DFT results

Compound	Space group	Theory	Volume [Å³ per atom]
WVSiGe3	Amm2	optB86b-vdW	14.7